Relaxed structures from a DFT study of SiHCl3 adsorbed on Si-terminated MnP-type RhSi(011) (axes b < a < c) precovered with 12.6 Si per nm²

They can include metastable forms and reference structures, such as a clean host or a free molecule. Learned potentials proposed many of the starting structures, and made any amorphous part.

A slab (Cl3HRh48Si69), relaxed in rev-vdW-DF2 with the first 48 atoms held:
121
Lattice="13.2151 0 0 -5.5688 11.9845 0 0 0 27.5" pbc="T T F"
Si 12.645 1.027 6
Si 5.431 1.414 6
Si 7.949 4.023 6
Si 0.735 4.41 6
Si 3.253 7.019 6
Si 9.255 7.406 6
Si -1.443 10.016 6
Si 4.559 10.403 6
Rh 10.353 0.718 6.726
Rh 1.421 2.201 6.726
Rh 5.657 3.714 6.726
Rh 9.94 5.197 6.726
Rh 0.961 6.71 6.726
Rh 5.244 8.194 6.726
Rh -3.735 9.707 6.726
Rh 0.548 11.19 6.726
Rh 3.475 0.243 6.992
Rh 7.711 1.756 6.992
Rh -1.221 3.239 6.992
Rh 3.015 4.752 6.992
Rh 7.298 6.235 6.992
Rh -1.681 7.748 6.992
Rh 2.602 9.231 6.992
Rh 6.838 10.744 6.992
Si 3.701 2.543 7.718
Si 9.702 2.93 7.718
Si -0.995 5.539 7.718
Si 5.006 5.926 7.718
Si 7.524 8.535 7.718
Si 0.31 8.922 7.718
Si 2.828 11.531 7.718
Si -4.386 11.918 7.718
Si 0.161 2.173 8.795
Si 6.162 2.559 8.795
Si 8.68 5.169 8.795
Si 1.466 5.556 8.795
Si 3.984 8.165 8.795
Si -3.23 8.552 8.795
Si -0.712 11.161 8.795
Si 5.289 11.548 8.795
Rh 6.848 0.35 9.521
Rh 11.084 1.863 9.521
Rh 2.152 3.346 9.521
Rh 6.388 4.859 9.521
Rh -2.544 6.343 9.521
Rh 1.692 7.856 9.521
Rh 5.975 9.339 9.521
Rh -3.004 10.852 9.521
Rh 4.214 1.401 9.785
Rh 8.453 2.929 9.819
Rh -0.474 4.404 9.806
Rh 3.763 5.915 9.821
Rh 8.057 7.401 9.79
Rh -0.949 8.913 9.787
Rh 3.342 10.388 9.769
Rh 7.591 11.933 9.763
Si 9.102 0.704 10.537
Si 1.942 1.083 10.517
Si 4.446 3.689 10.53
Si 10.452 4.09 10.491
Si -0.291 6.721 10.507
Si 5.808 7.052 10.497
Si 8.25 9.716 10.463
Si 1.072 10.065 10.479
Si 4.743 9.383 11.546
Si 5.62 0.392 11.581
Si 11.617 0.798 11.572
Si 0.945 3.387 11.598
Si 9.442 6.373 11.632
Si 2.239 6.764 11.569
Si -2.487 9.751 11.606
Si 6.939 3.809 11.664
Rh 6.764 10.612 12.229
Rh 3.324 0.103 12.385
Rh 7.623 1.554 12.407
Rh -1.37 3.05 12.381
Rh 2.916 4.56 12.447
Rh 7.156 6.118 12.44
Rh -1.781 7.545 12.407
Rh 2.486 9.08 12.365
Rh 4.487 7.059 12.542
Rh 8.732 8.559 12.529
Rh -0.228 10.054 12.458
Rh 0.683 1.124 12.638
Rh 4.984 2.585 12.614
Rh 9.205 4.065 12.56
Rh 0.26 5.56 12.572
Rh 4.099 11.54 12.638
Si 2.656 2.346 13.347
Si 5.22 4.843 13.336
Si -2.054 5.327 13.344
Si 0.544 7.921 13.293
Si 6.394 8.403 13.26
Si -4.161 10.847 13.285
Si 1.704 11.284 13.251
Si 9.971 1.823 13.366
Si -0.517 2.227 14.419
Si 1.865 5.562 14.368
Si 5.598 10.427 14.388
Si 3.086 7.703 14.476
Si 6.486 1.429 14.552
Si -1.931 11.202 14.628
Si 3.254 10.068 14.743
Si 9.032 4.871 14.87
Si 7.626 6.774 14.864
Si -2.004 7.739 14.875
Si 7.371 11.902 14.85
Si 4.128 1.486 15.005
Si 8.533 2.577 15.034
Si -0.196 4.502 14.972
Si 5.223 6.488 15.004
Si 9.047 8.618 15
Si -0.32 9.491 15.022
Si 1.377 11.159 15.795
Si -2.122 5.584 15.911
Si -3.987 10.783 15.884
H 3.408 4.204 16.143
Si 3.202 4.014 17.595
Cl 1.728 2.625 17.913
Cl 2.629 5.799 18.422
Cl 4.951 3.388 18.454

A slab (Cl3HRh48Si69), relaxed in rev-vdW-DF2 with the first 48 atoms held:
121
Lattice="13.2151 0 0 -5.5688 11.9845 0 0 0 27.5" pbc="T T F"
Si 12.645 1.027 6
Si 5.431 1.414 6
Si 7.949 4.023 6
Si 0.735 4.41 6
Si 3.253 7.019 6
Si 9.255 7.406 6
Si -1.443 10.016 6
Si 4.559 10.403 6
Rh 10.353 0.718 6.726
Rh 1.421 2.201 6.726
Rh 5.657 3.714 6.726
Rh 9.94 5.197 6.726
Rh 0.961 6.71 6.726
Rh 5.244 8.194 6.726
Rh -3.735 9.707 6.726
Rh 0.548 11.19 6.726
Rh 3.475 0.243 6.992
Rh 7.711 1.756 6.992
Rh -1.221 3.239 6.992
Rh 3.015 4.752 6.992
Rh 7.298 6.235 6.992
Rh -1.681 7.748 6.992
Rh 2.602 9.231 6.992
Rh 6.838 10.744 6.992
Si 3.701 2.543 7.718
Si 9.702 2.93 7.718
Si -0.995 5.539 7.718
Si 5.006 5.926 7.718
Si 7.524 8.535 7.718
Si 0.31 8.922 7.718
Si 2.828 11.531 7.718
Si -4.386 11.918 7.718
Si 0.161 2.173 8.795
Si 6.162 2.559 8.795
Si 8.68 5.169 8.795
Si 1.466 5.556 8.795
Si 3.984 8.165 8.795
Si -3.23 8.552 8.795
Si -0.712 11.161 8.795
Si 5.289 11.548 8.795
Rh 6.848 0.35 9.521
Rh 11.084 1.863 9.521
Rh 2.152 3.346 9.521
Rh 6.388 4.859 9.521
Rh -2.544 6.343 9.521
Rh 1.692 7.856 9.521
Rh 5.975 9.339 9.521
Rh -3.004 10.852 9.521
Rh 4.214 1.4 9.786
Rh 8.452 2.928 9.815
Rh -0.473 4.405 9.799
Rh 3.762 5.915 9.815
Rh 8.056 7.4 9.79
Rh -0.949 8.911 9.787
Rh 3.343 10.389 9.767
Rh 7.589 11.931 9.761
Si 9.1 0.704 10.54
Si 1.94 1.081 10.517
Si 4.447 3.689 10.528
Si 10.45 4.093 10.485
Si -0.289 6.717 10.518
Si 5.804 7.052 10.502
Si 8.249 9.716 10.465
Si 1.072 10.065 10.477
Si 4.745 9.383 11.548
Si 5.618 0.39 11.581
Si 11.617 0.795 11.569
Si 0.943 3.388 11.598
Si 9.44 6.373 11.631
Si 2.236 6.762 11.572
Si -2.486 9.748 11.604
Si 6.936 3.808 11.664
Rh 6.769 10.616 12.238
Rh 3.32 0.099 12.383
Rh 7.624 1.557 12.408
Rh -1.371 3.06 12.351
Rh 2.915 4.55 12.426
Rh 7.153 6.116 12.444
Rh -1.779 7.544 12.409
Rh 2.485 9.085 12.353
Rh 4.482 7.057 12.546
Rh 8.733 8.556 12.528
Rh -0.23 10.052 12.455
Rh 0.681 1.127 12.634
Rh 4.981 2.582 12.616
Rh 9.201 4.065 12.554
Rh 0.271 5.565 12.594
Rh 4.101 11.544 12.642
Si 1.702 11.286 13.244
Si 2.658 2.341 13.347
Si 5.212 4.841 13.34
Si -2.056 5.327 13.335
Si 0.552 7.918 13.303
Si 6.392 8.394 13.257
Si -4.153 10.844 13.278
Si 9.982 1.826 13.374
Si -0.584 2.205 14.408
Si 1.903 5.487 14.405
Si 5.589 10.396 14.389
Si 3.058 7.69 14.47
Si 6.461 1.43 14.551
Si -1.942 11.242 14.645
Si 3.238 10.054 14.727
Si 7.357 11.879 14.804
Si 9.015 4.889 14.857
Si 7.598 6.785 14.876
Si -2.006 7.738 14.877
Si 8.499 2.601 14.988
Si -0.216 4.476 14.95
Si 5.184 6.465 15.029
Si 9.044 8.617 15.002
Si -0.342 9.512 15.013
Si 4.109 1.536 15.061
Si 1.37 11.158 15.783
Si -2.131 5.574 15.898
Si -4.008 10.788 15.875
H 10.117 0.549 16.444
Si 10.453 0.489 17.881
Cl 11.989 1.79 18.272
Cl 5.467 10.57 18.368
Cl 8.824 1.028 18.99

A slab (Cl3HRh48Si69), relaxed in rev-vdW-DF2 with the first 48 atoms held:
121
Lattice="13.2151 0 0 -5.5688 11.9845 0 0 0 27.5" pbc="T T F"
Si 12.645 1.027 6
Si 5.431 1.414 6
Si 7.949 4.023 6
Si 0.735 4.41 6
Si 3.253 7.019 6
Si 9.255 7.406 6
Si -1.443 10.016 6
Si 4.559 10.403 6
Rh 10.353 0.718 6.726
Rh 1.421 2.201 6.726
Rh 5.657 3.714 6.726
Rh 9.94 5.197 6.726
Rh 0.961 6.71 6.726
Rh 5.244 8.194 6.726
Rh -3.735 9.707 6.726
Rh 0.548 11.19 6.726
Rh 3.475 0.243 6.992
Rh 7.711 1.756 6.992
Rh -1.221 3.239 6.992
Rh 3.015 4.752 6.992
Rh 7.298 6.235 6.992
Rh -1.681 7.748 6.992
Rh 2.602 9.231 6.992
Rh 6.838 10.744 6.992
Si 3.701 2.543 7.718
Si 9.702 2.93 7.718
Si -0.995 5.539 7.718
Si 5.006 5.926 7.718
Si 7.524 8.535 7.718
Si 0.31 8.922 7.718
Si 2.828 11.531 7.718
Si -4.386 11.918 7.718
Si 0.161 2.173 8.795
Si 6.162 2.559 8.795
Si 8.68 5.169 8.795
Si 1.466 5.556 8.795
Si 3.984 8.165 8.795
Si -3.23 8.552 8.795
Si -0.712 11.161 8.795
Si 5.289 11.548 8.795
Rh 6.848 0.35 9.521
Rh 11.084 1.863 9.521
Rh 2.152 3.346 9.521
Rh 6.388 4.859 9.521
Rh -2.544 6.343 9.521
Rh 1.692 7.856 9.521
Rh 5.975 9.339 9.521
Rh -3.004 10.852 9.521
Rh 4.214 1.4 9.786
Rh 8.452 2.928 9.815
Rh -0.473 4.406 9.799
Rh 3.762 5.915 9.815
Rh 8.056 7.4 9.79
Rh -0.949 8.911 9.787
Rh 3.343 10.389 9.767
Rh 7.589 11.93 9.761
Si 9.1 0.704 10.54
Si 1.94 1.081 10.517
Si 4.447 3.689 10.528
Si 10.45 4.093 10.485
Si -0.289 6.717 10.518
Si 5.804 7.052 10.502
Si 8.248 9.715 10.465
Si 1.072 10.065 10.477
Si 4.745 9.383 11.548
Si 5.618 0.39 11.581
Si 11.617 0.795 11.569
Si 0.943 3.388 11.598
Si 9.44 6.373 11.631
Si 2.236 6.762 11.572
Si -2.486 9.748 11.604
Si 6.936 3.808 11.664
Rh 6.769 10.616 12.238
Rh 3.32 0.099 12.383
Rh 7.624 1.556 12.408
Rh -1.37 3.06 12.35
Rh 2.915 4.55 12.426
Rh 7.153 6.116 12.444
Rh -1.78 7.544 12.409
Rh 2.485 9.085 12.353
Rh 4.482 7.056 12.546
Rh 8.733 8.556 12.528
Rh -0.23 10.052 12.455
Rh 0.681 1.128 12.634
Rh 4.981 2.582 12.616
Rh 9.201 4.064 12.554
Rh 0.271 5.564 12.594
Rh 4.101 11.545 12.642
Si 1.702 11.286 13.243
Si 2.658 2.341 13.347
Si 5.212 4.841 13.34
Si -2.056 5.327 13.335
Si 0.552 7.918 13.303
Si 6.392 8.393 13.257
Si -4.153 10.843 13.278
Si 9.982 1.826 13.375
Si -0.588 2.204 14.408
Si 1.903 5.486 14.405
Si 5.588 10.394 14.389
Si 3.058 7.689 14.47
Si 6.462 1.429 14.551
Si -1.942 11.241 14.645
Si 3.238 10.053 14.725
Si 7.356 11.878 14.802
Si 9.015 4.888 14.856
Si 7.598 6.783 14.876
Si -2.007 7.738 14.877
Si 8.499 2.6 14.99
Si -0.217 4.475 14.95
Si 5.183 6.463 15.03
Si 9.042 8.615 15.002
Si -0.342 9.511 15.013
Si 4.109 1.535 15.06
Si 1.37 11.157 15.783
Si -2.131 5.573 15.898
Si -4.009 10.787 15.874
H 10.121 0.541 16.44
Si 10.45 0.441 17.877
Cl 12.046 1.658 18.295
Cl 5.368 10.488 18.336
Cl 8.844 1.04 18.99

A slab (Cl3HRh48Si69), relaxed in rev-vdW-DF2 with the first 48 atoms held:
121
Lattice="13.2151 0 0 -5.5688 11.9845 0 0 0 27.5" pbc="T T F"
Si 12.645 1.027 6
Si 5.431 1.414 6
Si 7.949 4.023 6
Si 0.735 4.41 6
Si 3.253 7.019 6
Si 9.255 7.406 6
Si -1.443 10.016 6
Si 4.559 10.403 6
Rh 10.353 0.718 6.726
Rh 1.421 2.201 6.726
Rh 5.657 3.714 6.726
Rh 9.94 5.197 6.726
Rh 0.961 6.71 6.726
Rh 5.244 8.194 6.726
Rh -3.735 9.707 6.726
Rh 0.548 11.19 6.726
Rh 3.475 0.243 6.992
Rh 7.711 1.756 6.992
Rh -1.221 3.239 6.992
Rh 3.015 4.752 6.992
Rh 7.298 6.235 6.992
Rh -1.681 7.748 6.992
Rh 2.602 9.231 6.992
Rh 6.838 10.744 6.992
Si 3.701 2.543 7.718
Si 9.702 2.93 7.718
Si -0.995 5.539 7.718
Si 5.006 5.926 7.718
Si 7.524 8.535 7.718
Si 0.31 8.922 7.718
Si 2.828 11.531 7.718
Si -4.386 11.918 7.718
Si 0.161 2.173 8.795
Si 6.162 2.559 8.795
Si 8.68 5.169 8.795
Si 1.466 5.556 8.795
Si 3.984 8.165 8.795
Si -3.23 8.552 8.795
Si -0.712 11.161 8.795
Si 5.289 11.548 8.795
Rh 6.848 0.35 9.521
Rh 11.084 1.863 9.521
Rh 2.152 3.346 9.521
Rh 6.388 4.859 9.521
Rh -2.544 6.343 9.521
Rh 1.692 7.856 9.521
Rh 5.975 9.339 9.521
Rh -3.004 10.852 9.521
Rh 4.214 1.401 9.785
Rh 8.453 2.929 9.819
Rh -0.474 4.404 9.806
Rh 3.763 5.915 9.821
Rh 8.057 7.401 9.79
Rh -0.949 8.913 9.787
Rh 3.342 10.388 9.769
Rh 7.591 11.933 9.763
Si 9.102 0.704 10.537
Si 1.942 1.083 10.517
Si 4.446 3.689 10.529
Si 10.451 4.09 10.491
Si -0.291 6.721 10.507
Si 5.808 7.052 10.497
Si 8.25 9.716 10.464
Si 1.072 10.065 10.479
Si 4.744 9.383 11.546
Si 5.62 0.392 11.581
Si 11.617 0.799 11.572
Si 0.945 3.387 11.598
Si 9.442 6.373 11.632
Si 2.239 6.764 11.569
Si -2.487 9.751 11.606
Si 6.939 3.809 11.664
Rh 6.765 10.612 12.229
Rh 3.324 0.103 12.386
Rh 7.623 1.554 12.407
Rh -1.37 3.05 12.381
Rh 2.916 4.56 12.447
Rh 7.157 6.118 12.44
Rh -1.781 7.545 12.407
Rh 2.486 9.08 12.366
Rh 4.487 7.059 12.542
Rh 8.732 8.559 12.529
Rh -0.228 10.054 12.458
Rh 0.683 1.124 12.638
Rh 4.984 2.585 12.613
Rh 9.205 4.065 12.56
Rh 0.26 5.56 12.572
Rh 4.099 11.54 12.638
Si 2.656 2.346 13.347
Si 5.22 4.843 13.335
Si -2.054 5.327 13.344
Si 0.544 7.921 13.293
Si 6.394 8.403 13.26
Si -4.161 10.847 13.285
Si 1.704 11.284 13.252
Si 9.971 1.823 13.366
Si -0.518 2.227 14.42
Si 1.864 5.563 14.367
Si 5.598 10.427 14.388
Si 3.087 7.702 14.477
Si 6.486 1.429 14.552
Si -1.931 11.202 14.629
Si 3.254 10.067 14.743
Si 9.032 4.871 14.87
Si 7.626 6.774 14.863
Si -2.005 7.739 14.874
Si 7.371 11.902 14.851
Si 4.128 1.486 15.004
Si 8.532 2.577 15.034
Si -0.196 4.502 14.972
Si 5.223 6.488 15.005
Si 9.047 8.619 15.001
Si -0.32 9.491 15.022
Si 1.377 11.159 15.795
Si -2.122 5.584 15.911
Si -3.987 10.783 15.885
H 3.398 4.218 16.14
Si 3.203 4.021 17.592
Cl 1.745 2.616 17.916
Cl 4.964 3.409 18.437
Cl 2.618 5.797 18.43
